First-principles data

When C6H6Se6 (P21/c) is calculated with r2SCANh, the computed band gap is 2.82 eV.